Within DFT (PBEsol), Ti3AlO6 (space group R3) is found to have a mass density of 4.508 g/cm^3, an average nearest-neighbor distance ⟨dNN⟩ of 1.937 Å, a unit cell dimension a of 4.990 Å, a c-axis lattice parameter of 13.66 Å and an average distance from Ti to its 6 nearest neighbors of 2.034 Å.

Ga2Al2SbAs3 (space group R3m) was studied in DFT (LDA) (remark: doubtful: the gap is so narrow that the bands may be inverted), where its me* equals 0.03 m₀.

Within DFT (PBEsol), a sheet of NbMoS4 (space group Cm) (1 layer) is found to have a workfunction of 6.09 eV.

Within SCAN, P substituting for N in HfMoCN (space group P3m1) (1 in 9) is found to have a density of electronic states g(E) within roughly 0.4 eV on either side of the Fermi level of 0.352 states/eV per atom.

a EuGe2(11-20) slab (space group P6/mmm) (6.6 Å film) was studied in DFT (PBE), where its magnetic moment per atom equals 2.33 μ_B/atom.

Within HSE06@PBE, brucite (MgH2O2) is found to have a theoretical Eg^dir of 6.265 eV.

A neutral As vacancy in zinc-blende InAs (space group F-43m) (32-atom cell, As-rich) was studied in DFT (PBEsol) (remark: doubtful: it includes the strain energy of another functional's geometry), where its E_form equals 2.27 eV.

Experimentally, ZrO2 (phase not stated) has a formation enthalpy of -1101 kJ/mol (298 K). ZrO2 (space group C2/m) was studied in DFT (r2SCAN), where its ΔEf equals -3.71 eV/atom.

TaNbWVO8 (space group Pm) was studied in SevenNet-l3i5 (machine-learned potential) (remark: doubtful: it relaxed to a cell whose proportions differ from the given one's by over 8%), where its V/N equals 12.1 Å³ per atom.

Within LAK, ReSTe (space group F-43m) (remark: doubtful: it includes the strain energy of another functional's geometry) is found to have a ΔEf of -0.38 eV/atom.

Within WC, a Cu4Al(10-11) slab (space group R-3m) (9.2 Å film) (remark: doubtful: it includes the strain energy of another functional's geometry) is found to have a surface energy of 1.41 J/m^2.

Within DFT (PBEsol), neutral antisite Ta on the Fe sublattice in TaFeSb (space group I-4m2) (under -0.5% of biaxial strain in the (001) plane (on the ordered crystal's own axes), 24-atom cell) (remark: doubtful: the moment doesn't fit the electron count, so bands are partly filled on this k-mesh) is found to have a total spin moment per cell of 1.187 Bohr magnetons and a maximum local spin moment of 0.280 Bohr magnetons.

A neutral In vacancy in InGa3N4 (space group P3m1) (32-atom cell) was studied in DFT (r2SCAN), where its maximum local spin moment equals 0.510 Bohr magnetons.

Within DFT (r2SCAN), a SnSiGe(010) slab (space group Cm) (4.2 Å film, hydrogen-capped) is found to have an ionization potential of 5.16 eV.

Sb substituting for Te in PbSnSeTe (space group R3m) (25% Sb) was studied in DFT (PBEsol), where its unit cell dimension a equals 4.351 Å, its c-axis lattice parameter equals 21.33 Å, its average bond length at the dopant site (6 nearest neighbors) equals 3.094 Å and its relative variation of the volume per atom equals -1.848 %.

S substituting for Se (site 1 of 4) in WMoSe2Te2 (space group P3m1) (1 in 12) was studied in DFT (LDA) (remark: doubtful: it includes the strain energy of another functional's geometry), where its substitutional energy equals -0.52 eV.

The (010) surface of Cu2SnS3 (space group Cc) (5.8 Å film) was studied in DFT (PBE), where its surface energy equals 0.38 J/m^2.

As measured, bulk SiO2 (phase not stated) has a band gap of 9.0 eV (300 K). a SiO2(100) slab (space group Pna21) (10.3 Å film) was studied in hybrid DFT (HSE06), where its theoretical bandgap energy equals 3.81 eV.

Within PET-OMat-S (machine-learned potential), Mg substituting for In (site 1 of 3) in Au4In7Sn (space group P-43m) (1 in 14) is found to have a substitutional energy of -0.46 eV.

Within DFT (PBEsol), an Y2HfGeO7(010) slab (space group Cm) (4.6 Å film) is found to have an average nearest-neighbor distance ⟨dNN⟩ of 1.900 Å, a distance between the top and bottom atomic planes of the slab of 3.348 Å and a separation of the closest pair of atoms of 1.735 Å.

A neutral Si vacancy (site 2 of 4) in PdNi3Si4 (space group Pm) (32-atom cell, from the pure elements) was studied in DFT (LDA) (remark: doubtful: it includes the strain energy of another functional's geometry), where its E_form equals 2.13 eV.

Within DFT (LDA), WMo3STe7 (space group P3m1) (remark: doubtful: it includes the strain energy of another functional's geometry) is found to have a ΔEf of -0.31 eV/atom.

a RuCo(11-20) slab (space group R-3m) (7.7 Å film) was studied in DFT (PBEsol) (remark: not the ground state), where its average nearest-neighbor distance ⟨dNN⟩ equals 2.445 Å, its distance between the top and bottom atomic planes of the slab equals 6.236 Å and its separation of the closest pair of atoms equals 2.403 Å.

Within HSE03, Pb substituting for Sr in Sr2ZrSnO6 (space group I4/m) (1 in 6) is found to have a theoretical widest band gap in the vicinity of the Fermi level of 4.800 eV and a theoretical electronic gap between occupied and empty levels of 4.800 eV.

InAlO3 (space group Cm) was studied in DFT (r2SCAN), where its theoretical widest band gap in the vicinity of the Fermi level equals 2.680 eV and its theoretical electronic gap between occupied and empty levels equals 2.680 eV.

A neutral Al vacancy in TiRhCoAl (space group P4mm) (32-atom cell) was studied in vdW-DF2, where its density of electronic states g(E) within roughly 0.4 eV on either side of the Fermi level equals 0.567 states/eV per atom.

Within PBE+D3(BJ), Sb substituting for Te in Sn2S2SeTe (space group P3m1) (1 in 4) is found to have a substitutional energy of 0.09 eV.

In experiments on ZnTe (F-43m), the band gap is 2.26 eV (298 K). cubic ZnTe was studied in HSEsol, where its theoretical Eg^dir equals 1.856 eV.

W2MoSi6 (space group C2/m) was studied in MACE-MPA-0 (machine-learned potential) (remark: without LO-TO splitting), where its highest-frequency Γ mode without LO–TO splitting equals 397 cm⁻¹.

A neutral Zn vacancy in defect chalcopyrite ZnAl2Se4 (35-atom cell) was studied in DFT (r2SCAN), where its total spin moment per cell equals 2 Bohr magnetons and its maximum local spin moment equals 0.202 Bohr magnetons.

Within HSE06@PBE, a double perovskite Cs2AgInF6(110) slab (12.7 Å film) is found to have an ionization potential of 7.55 eV.

As measured, GaN (P63mc) has an ionisation energy of 7.5 eV (p-type; sum of electron affinity and band gap). a zinc-blende GaN(110) slab (11.1 Å film) was studied in DFT (PBE), where its ionization potential equals 5.79 eV.